Crystal  Symmetry  System  Method  Remark  Result
VIrCoAl  F-43m, No. 216  -  DFT (PBEsol)  -  density of states within about 0.4 eV of the Fermi energy 0.595 states/eV per atom; spin polarization near the Fermi level 72.69 %; maximum site-projected spin moment 1.309 μ_B
Ta3Nb4CN6  I4mm, No. 107  O substituting for N (ON) (site 3 of 6), 16.7% O doping  rev-vdW-DF2  -  density of states within about 0.4 eV of the Fermi energy 0.415 states/eV per atom
Ba2SrAg  Pnma  -  HSEsol  -  density of states within about 0.4 eV of the Fermi energy 1.012 states/eV per atom
Y7ScSi8  C2/m, No. 12  two solute atoms near each other  r2SCAN meta-GGA  -  density of states within about 0.4 eV of the Fermi energy 0.493 states/eV per atom; defect–defect interaction energy (negative if attractive) -0.035 eV
Sr5Cu3  Fmmm, No. 69  Ag substituting for Cu (AgCu) (site 3 of 3), on 1 of 12 sublattice sites  DFT (PBEsol)  -  density of states within about 0.4 eV of the Fermi energy 0.684 states/eV per atom
La2CuZn4Al3  P-4m2, No. 115  neutral antisite Al on the La sublattice (AlLa), supercell of 30 atoms  HSE06 hybrid DFT  -  density of states within about 0.4 eV of the Fermi energy 0.344 states/eV per atom
NbNi6In  P4/mmm, No. 123  -  r2SCAN meta-GGA  -  density of states within about 0.4 eV of the Fermi energy 0.421 states/eV per atom
Y8SiAs4S3  R-3m, No. 166  neutral antisite S on the As sublattice (SAs) (site 1 of 2), supercell of 32 atoms  r²SCAN+SOC  -  density of states within about 0.4 eV of the Fermi energy 0.254 states/eV per atom
HfIrGe  P63mc, No. 186  neutral missing Ir atom (VIr), supercell of 36 atoms  BEEF-vdW  -  density of states within about 0.4 eV of the Fermi energy 0.558 states/eV per atom
MoNiP  Pnma, No. 62  -  vdW-DF2  -  density of states within about 0.4 eV of the Fermi energy 0.759 states/eV per atom
W3MoSi2C6  P3m1  -  HSE06 hybrid DFT  -  density of states within about 0.4 eV of the Fermi energy 0.377 states/eV per atom
ordered W0.5Mo4.5Ge3  C2, No. 5  Pb substituting for Mo (PbMo) (6-fold site), on 1 of 18 sublattice sites  WC  -  density of states within about 0.4 eV of the Fermi energy 0.761 states/eV per atom
NbIr2Co  P4/mmm, No. 123  -  r²SCAN+rVV10  -  density of states within about 0.4 eV of the Fermi energy 0.519 states/eV per atom
Zr2BTe  P63/mmc, No. 194  Br substituting for Te (BrTe), 25% Br doping  r2SCAN meta-GGA  -  density of states within about 0.4 eV of the Fermi energy 0.391 states/eV per atom
MgYCoCu3  R3m, No. 160  -  r²SCAN-L  -  density of states within about 0.4 eV of the Fermi energy 0.683 states/eV per atom; excess enthalpy over a mechanical mixture of F-43m MgYCu4 and F-43m MgYCo4 62.64 meV/atom
Mg5Sb  Cmmm, No. 65  Sn substituting for Mg (SnMg) (site 2 of 3), on 1 of 30 sublattice sites  r2SCAN meta-GGA  -  density of states within about 0.4 eV of the Fermi energy 0.384 states/eV per atom
Sr2Pd4ZnSi3  P-4m2, No. 115  Ga substituting for Si (GaSi) (5-fold site), 16.7% Ga doping  HSE03  -  density of states within about 0.4 eV of the Fermi energy 0.413 states/eV per atom
Heusler NbCo2Al  Fm-3m, No. 225  Ni substituting for Co (NiCo), on 1 of 16 sublattice sites  DFT (PBEsol)  -  density of states within about 0.4 eV of the Fermi energy 0.575 states/eV per atom; spin polarization near the Fermi level 10.24 %; total spin moment per cell 14.5 μ_B; maximum site-projected spin moment 1.036 μ_B
MgTiNi  P4/nmm, No. 129  neutral missing Mg atom (VMg), supercell of 24 atoms  r2SCAN meta-GGA  -  density of states within about 0.4 eV of the Fermi energy 0.800 states/eV per atom
Ta3Nb5C4  P3m1  -  HSE03  -  density of states within about 0.4 eV of the Fermi energy 0.262 states/eV per atom
AgGa2Se4  I-4, No. 82  Ge substituting for Ga (GeGa) (site 1 of 2), on 1 of 10 sublattice sites  r2SCAN meta-GGA  doubtful: it relaxed to a cell whose proportions differ from the given one's by over 8%  density of states within about 0.4 eV of the Fermi energy 0.570 states/eV per atom
RuIr3Si2  Pmc21, No. 26  -  r²SCAN+rVV10  -  density of states within about 0.4 eV of the Fermi energy 0.480 states/eV per atom
rocksalt TiC  Fm-3m, No. 225  Cu substituting for Ti (CuTi), on 1 of 16 sublattice sites  DFT (PBEsol)  -  density of states within about 0.4 eV of the Fermi energy 0.221 states/eV per atom
NbCuSe2  P63mc, No. 186  -  MS1  -  density of states within about 0.4 eV of the Fermi energy 0.089 states/eV per atom